{"formula": "monoclinic aluminum indium nitride (Al3InN4)", "sg": "No. 8", "case": "ε_[010] = -1.5%, uniaxial", "xc": "mBJ", "remark": "doubtful", "directional harmonic mean hole mass ⟨1/mh*⟩⁻¹ [m0]": 1.196}
{"formula": "Co3Cu4", "sg": "R-3m", "xc": "MEAM (force field)", "compression modulus [GPa]": 187}
{"formula": "trigonal Ga3Al3NSb5", "sg": "No. 156", "xc": "PET-OMAD-S (machine-learned potential)", "wavenumber of the lowest-lying optical phonon at the Brillouin zone centre (negative if imaginary) [cm-1]": -99.63}
{"formula": "orthorhombic iron palladium boride (FePdB)", "sg": "No. 46", "xc": "DFT (LDA)", "electronic density of states near the Fermi level (within about 0.2 eV) [states/eV per atom]": 0.704, "DOS spin polarization near EF [%]": -43.29, "highest spin magnetic moment among all atomic sites [μ_B]": 2.270}
{"formula": "rhombohedral intermetallic FeCo2Pd4", "sg": "No. 166", "xc": "DFT-PBEsol", "electronic density of states near the Fermi level (within about 0.2 eV) [states/eV per atom]": 1.024, "DOS spin polarization near EF [%]": -71.20, "highest spin magnetic moment among all atomic sites [μ_B]": 2.869}
{"formula": "TaVO5", "sg": "I4mm", "xc": "DFT-PBEsol", "remark": "doubtful: the gap is so narrow that the bands may be crossed or inverted", "theoretical bandgap [eV]": 0.1}
{"formula": "cubic copper tin oxide (Cu2SnO4)", "sg": "No. 227", "xc": "DFT (LDA)", "remark": "doubtful: it includes the strain energy of another functional's geometry", "ΔHf [eV atom⁻¹]": -1.0}
{"formula": "cubic potassium thallium oxide (KTlO2)", "sg": "No. 227", "xc": "DFT-PBE", "remark": "doubtful: it includes the strain energy of another functional's geometry", "ΔHf [eV atom⁻¹]": -0.6}
{"formula": "LaH2F", "sg": "P6/mmm", "case": "-2% uniaxial strain along [11-20]", "xc": "DFT-PBEsol", "remark": "without LO-TO splitting", "top zone-centre optical mode [cm-1]": 1165}
{"formula": "L12 FePd3", "sg": "Pm-3m", "xc": "DFT-PBE", "remark": "doubtful", "electronic density of states near the Fermi level (within about 0.2 eV) [states/eV per atom]": 0.901}
{"formula": "trigonal tantalum molybdenum nitride (TaMoN2)", "sg": "No. 164", "case": "(10-10) in-plane biaxial strain of -1.6%", "xc": "DFT-PBEsol", "atomic volume [Å^3/atom]": 10}
{"formula": "2H-WTe2", "xc": "rVV10", "theoretical direct band gap [eV]": 0.907}